Calculated properties

Q: What does transition-state theory with Eckart tunneling on PBE0-D3(BJ)//ωB97X-D3(BJ) give for the gas-phase protolysis Mo(CH2CHCH2)Cp(CO)2 + (CH3)3CNH2 → Mo((CH3)3CNH)Cp(CO)2 + CH3CHCH2 (remark: the same calculation in ωB97M-V missed its lab check on rates)?
A: The common logarithm of the high-pressure limiting rate coefficient in cm³ molecule⁻¹ s⁻¹ at 100 °C is -31.8, the common logarithm of the high-pressure limiting rate coefficient in cm³ molecule⁻¹ s⁻¹ at 200 °C is -28.4, the common logarithm of the high-pressure limiting rate coefficient in cm³ molecule⁻¹ s⁻¹ at 300 °C is -26.2 and the common logarithm of the high-pressure limiting rate coefficient in cm³ molecule⁻¹ s⁻¹ at 400 °C is -24.6.

Task: estimate the transition-state theory with Eckart tunneling on ωB97M-V//ωB97X-D3(BJ) result for the gas-phase ligand exchange BBr(CH3)2 + Al(CH3)3 → B(CH3)3 + Al(CH3)2Br (remark: not checked against measurements; overstated, as the saddle lies below the reactants).
Answer: common logarithm of the high-pressure limiting rate coefficient in cm³ molecule⁻¹ s⁻¹ at 100 °C -13.2, common logarithm of the high-pressure limiting rate coefficient in cm³ molecule⁻¹ s⁻¹ at 200 °C -13.6, common logarithm of the high-pressure limiting rate coefficient in cm³ molecule⁻¹ s⁻¹ at 300 °C -13.8 and common logarithm of the high-pressure limiting rate coefficient in cm³ molecule⁻¹ s⁻¹ at 400 °C -13.9

Q: What does transition-state theory with Eckart tunneling on PW6B95-D3(BJ)//ωB97X-D3(BJ) give for the gas-phase insertion HfF4 + SiHCl → Hf(SiHClF)F3 (remark: the same calculation in ωB97M-V missed its lab check on rates; in ωB97M-V at 300 °C it's limited by collisions, so only an upper bound; overstated, as the saddle lies below the reactants; may be far slower at low pressure)?
A: The common logarithm of the high-pressure limiting rate coefficient in cm³ molecule⁻¹ s⁻¹ at 100 °C is -9.5, the common logarithm of the high-pressure limiting rate coefficient in cm³ molecule⁻¹ s⁻¹ at 200 °C is -9.5, the common logarithm of the high-pressure limiting rate coefficient in cm³ molecule⁻¹ s⁻¹ at 300 °C is -9.4 and the common logarithm of the high-pressure limiting rate coefficient in cm³ molecule⁻¹ s⁻¹ at 400 °C is -9.4.

Q: What does transition-state theory with Eckart tunneling on PBE0-D3(BJ)//ωB97X-D3(BJ) give for the abstraction reaction SnCl4 + SiCl3 → SnCl3 + SiCl4 in the gas phase?
A: The common logarithm of the high-pressure limiting rate coefficient in cm³ molecule⁻¹ s⁻¹ at 100 °C is -13.1, the common logarithm of the high-pressure limiting rate coefficient in cm³ molecule⁻¹ s⁻¹ at 200 °C is -13.3, the common logarithm of the high-pressure limiting rate coefficient in cm³ molecule⁻¹ s⁻¹ at 300 °C is -13.4 and the common logarithm of the high-pressure limiting rate coefficient in cm³ molecule⁻¹ s⁻¹ at 400 °C is -13.4.

Q: What does transition-state theory with Eckart tunneling on PW6B95-D3(BJ)//ωB97X-D3(BJ) give for the gas-phase protolysis MoHCp(CO)3 + N2H4 → Mo(NH2NH)Cp(CO)3 + H2 (remark: the same calculation in ωB97M-V missed its lab check on rates; part of the path wasn't followed, so the barrier may be higher)?
A: The common logarithm of the high-pressure limiting rate coefficient in cm³ molecule⁻¹ s⁻¹ at 100 °C is -47.4, the common logarithm of the high-pressure limiting rate coefficient in cm³ molecule⁻¹ s⁻¹ at 200 °C is -40.3, the common logarithm of the high-pressure limiting rate coefficient in cm³ molecule⁻¹ s⁻¹ at 300 °C is -35.7 and the common logarithm of the high-pressure limiting rate coefficient in cm³ molecule⁻¹ s⁻¹ at 400 °C is -32.3.

Task: estimate the transition-state theory with Eckart tunneling on CCSD(T)//ωB97X-D3(BJ) result for the gas-phase ligand-exchange reaction SiH2ClCH3 + Al(CH3)3 → SiH2(CH3)2 + Al(CH3)2Cl (remark: not checked against measurements).
Answer: common logarithm of the high-pressure limiting rate coefficient in cm³ molecule⁻¹ s⁻¹ at 100 °C -27.6, common logarithm of the high-pressure limiting rate coefficient in cm³ molecule⁻¹ s⁻¹ at 200 °C -25.0, common logarithm of the high-pressure limiting rate coefficient in cm³ molecule⁻¹ s⁻¹ at 300 °C -23.2 and common logarithm of the high-pressure limiting rate coefficient in cm³ molecule⁻¹ s⁻¹ at 400 °C -21.9

Q: What does transition-state theory with Eckart tunneling on PW6B95-D3(BJ)//ωB97X-D3(BJ) give for Si(CH3)4 + N2H4 → Si(CH3)3(NHNH2) + CH4 (gas-phase protonolysis) (remark: the same calculation in ωB97M-V missed its lab check on rates)?
A: The common logarithm of the high-pressure limiting rate coefficient in cm³ molecule⁻¹ s⁻¹ at 100 °C is -43.2, the common logarithm of the high-pressure limiting rate coefficient in cm³ molecule⁻¹ s⁻¹ at 200 °C is -37.0, the common logarithm of the high-pressure limiting rate coefficient in cm³ molecule⁻¹ s⁻¹ at 300 °C is -32.9 and the common logarithm of the high-pressure limiting rate coefficient in cm³ molecule⁻¹ s⁻¹ at 400 °C is -30.0.

Q: What does transition-state theory with Eckart tunneling on ωB97M-V//ωB97X-D3(BJ) give for the abstraction reaction YCl3 + CH3 → YCl2 + CH3Cl in the gas phase (remark: not checked against measurements)?
A: The common logarithm of the high-pressure limiting rate coefficient in cm³ molecule⁻¹ s⁻¹ at 100 °C is -32.0, the common logarithm of the high-pressure limiting rate coefficient in cm³ molecule⁻¹ s⁻¹ at 200 °C is -27.8, the common logarithm of the high-pressure limiting rate coefficient in cm³ molecule⁻¹ s⁻¹ at 300 °C is -25.1 and the common logarithm of the high-pressure limiting rate coefficient in cm³ molecule⁻¹ s⁻¹ at 400 °C is -23.2.

Task: estimate the transition-state theory with Eckart tunneling on ωB97M-V//ωB97X-D3(BJ) result for W(NH2)3Br2 + NH3 → W(NH2)4Br + HBr (gas-phase protonolysis) (remark: this method missed its lab check on rates; strong spin-orbit coupling is left out).
Answer: common logarithm of the high-pressure limiting rate coefficient in cm³ molecule⁻¹ s⁻¹ at 100 °C -19.3, common logarithm of the high-pressure limiting rate coefficient in cm³ molecule⁻¹ s⁻¹ at 200 °C -17.9, common logarithm of the high-pressure limiting rate coefficient in cm³ molecule⁻¹ s⁻¹ at 300 °C -17.0 and common logarithm of the high-pressure limiting rate coefficient in cm³ molecule⁻¹ s⁻¹ at 400 °C -16.4

Task: estimate the transition-state theory with Eckart tunneling on PBE0-D3(BJ)//ωB97X-D3(BJ) result for the gas-phase oxygen transfer Rh(EtCp) + N2O → RhO(EtCp) + N2 (remark: the same calculation in ωB97M-V missed its lab check on rates; needs a change of spin, so may be far slower; overstated, as the saddle lies below the reactants; a far lower saddle may exist).
Answer: log10 of the triplet-channel high-pressure limiting rate coefficient in cm³ molecule⁻¹ s⁻¹ at 100 °C -10.0, log10 of the triplet-channel high-pressure limiting rate coefficient in cm³ molecule⁻¹ s⁻¹ at 200 °C -10.7, log10 of the triplet-channel high-pressure limiting rate coefficient in cm³ molecule⁻¹ s⁻¹ at 300 °C -11.2 and log10 of the triplet-channel high-pressure limiting rate coefficient in cm³ molecule⁻¹ s⁻¹ at 400 °C -11.5

Task: estimate the transition-state theory with Eckart tunneling on PBE0-D3(BJ)//ωB97X-D3(BJ) result for the gas-phase reaction Ir(acac)(CO)2 + PH3 → Ir(PH2)(CO)2 + acacH (Hacac: acetylacetone (enol), acac: acetylacetonate) (remark: the same calculation in ωB97M-V missed its lab check on rates; in ωB97M-V at 300 °C it's limited by the products' separation, so only an upper bound).
Answer: common logarithm of the high-pressure limiting rate coefficient in cm³ molecule⁻¹ s⁻¹ at 100 °C -24.9, common logarithm of the high-pressure limiting rate coefficient in cm³ molecule⁻¹ s⁻¹ at 200 °C -21.1, common logarithm of the high-pressure limiting rate coefficient in cm³ molecule⁻¹ s⁻¹ at 300 °C -18.6 and common logarithm of the high-pressure limiting rate coefficient in cm³ molecule⁻¹ s⁻¹ at 400 °C -16.9

Task: estimate the transition-state theory with Eckart tunneling on PBE0-D3(BJ)//ωB97X-D3(BJ) result for the gas-phase protolysis TaHI4 + H2 → TaH2I3 + HI (remark: the same calculation in ωB97M-V missed its lab check on rates).
Answer: common logarithm of the high-pressure limiting rate coefficient in cm³ molecule⁻¹ s⁻¹ at 100 °C -28.8, common logarithm of the high-pressure limiting rate coefficient in cm³ molecule⁻¹ s⁻¹ at 200 °C -25.1, common logarithm of the high-pressure limiting rate coefficient in cm³ molecule⁻¹ s⁻¹ at 300 °C -22.7 and common logarithm of the high-pressure limiting rate coefficient in cm³ molecule⁻¹ s⁻¹ at 400 °C -21.0

Q: What does transition-state theory with Eckart tunneling on PBE0-D3(BJ)//ωB97X-D3(BJ) give for the gas-phase oxidative addition IrCp + CH3OH → IrH(CH3O)Cp (remark: the same calculation in ωB97M-V missed its lab check on rates; needs a change of spin, so may be far slower; another path, which needs no crossing of spins, may set the rate; overstated, as the saddle lies below the reactants; may be far slower at low pressure; strong spin-orbit coupling is left out)?
A: The log10 of the high-pressure-limit rate constant (cm³ molecule⁻¹ s⁻¹) for the singlet pathway at 100 °C is -9.4, the log10 of the high-pressure-limit rate constant (cm³ molecule⁻¹ s⁻¹) for the singlet pathway at 200 °C is -9.4, the log10 of the high-pressure-limit rate constant (cm³ molecule⁻¹ s⁻¹) for the singlet pathway at 300 °C is -9.6 and the log10 of the high-pressure-limit rate constant (cm³ molecule⁻¹ s⁻¹) for the singlet pathway at 400 °C is -10.1.

Q: What does transition-state theory with Eckart tunneling on r2SCAN-D4//ωB97X-D3(BJ) give for MoO2Cl2 + HBr → MoO(OH)BrCl2 (addition, gas phase) (remark: not checked against measurements; may be far slower at low pressure)?
A: The common logarithm of the high-pressure limiting rate coefficient in cm³ molecule⁻¹ s⁻¹ at 100 °C is -19.4, the common logarithm of the high-pressure limiting rate coefficient in cm³ molecule⁻¹ s⁻¹ at 200 °C is -18.2, the common logarithm of the high-pressure limiting rate coefficient in cm³ molecule⁻¹ s⁻¹ at 300 °C is -17.3 and the common logarithm of the high-pressure limiting rate coefficient in cm³ molecule⁻¹ s⁻¹ at 400 °C is -16.7.

Task: estimate the transition-state theory with Eckart tunneling on ωB97M-V//ωB97X-D3(BJ) result for the gas-phase protolysis Ir(EtCp)(CO)2 + HCl → IrCl(CO)2 + EtCpH (EtCpH: 1-ethylcyclopentadiene) (remark: this method missed its lab check on rates; a lower saddle may exist).
Answer: common logarithm of the high-pressure limiting rate coefficient in cm³ molecule⁻¹ s⁻¹ at 100 °C -31.0, common logarithm of the high-pressure limiting rate coefficient in cm³ molecule⁻¹ s⁻¹ at 200 °C -27.4, common logarithm of the high-pressure limiting rate coefficient in cm³ molecule⁻¹ s⁻¹ at 300 °C -25.0 and common logarithm of the high-pressure limiting rate coefficient in cm³ molecule⁻¹ s⁻¹ at 400 °C -23.2

Q: What does transition-state theory with Eckart tunneling on PW6B95-D3(BJ)//ωB97X-D3(BJ) give for the gas-phase abstraction Ga(C2H5)3 + O → Ga(C2H4)(C2H5)2 + OH (remark: in ωB97M-V at 300 °C it's limited by collisions, so only an upper bound; overstated, as the saddle lies below the reactants; the pair may be trapped as a complex)?
A: The common logarithm of the high-pressure limiting rate coefficient in cm³ molecule⁻¹ s⁻¹ at 100 °C is -9.2, the common logarithm of the high-pressure limiting rate coefficient in cm³ molecule⁻¹ s⁻¹ at 200 °C is -9.2, the common logarithm of the high-pressure limiting rate coefficient in cm³ molecule⁻¹ s⁻¹ at 300 °C is -9.1 and the common logarithm of the high-pressure limiting rate coefficient in cm³ molecule⁻¹ s⁻¹ at 400 °C is -9.1.